First-principles data

monoclinic ordered Co₃As₀.₅P₀.₅ (C2); DFT (PBEsol); smallest first-neighbour distance of arsenic 2.264 angstrom; longest As–neighbour distance in the first coordination sphere 2.430 angstrom
monoclinic W₃TaGeSi₇ (Cm), under uniaxial strain of +3% in the [010] direction; PET-OMAD-S (machine-learned potential); E_strained − E_unstrained 11.05 meV/atom; σ (uniaxial, tension positive) 8.550 GPa
orthorhombic TiHfSr₂O₆ (Amm2), -1.6% isotropic strain within the (001) plane; DFT (PBEsol) (remark: doubtful); electron effective mass 2.25 m_0
trigonal Pb₂K₂Si₂O₇ (P3̄); DFT-LDA (remark: doubtful: it includes the strain energy of another functional's geometry); ΔEf -2.3 eV atom⁻¹
rhombohedral ordered Mg₀.₅Zn₀.₅O (R3̄m); rigid-ion Morse (force field); relative energy vs. the R3m polymorph -117.8 meV/atom
monoclinic GaSc₄YN₆ (Cm), +0.5% isotropic strain within the (100) plane; r2SCAN meta-GGA; atomic volume 12 Å^3/atom
tetragonal ordered InP₀.₅As₀.₅ (P4̄m2); DFT (PBEsol) (remark: without LO-TO splitting); highest-frequency Γ mode without LO–TO splitting 295 cm-1
cubic perovskite CaFeO3 (Pm-3m); WC+SOC; magnetic moment per atom 0.7 μB per atom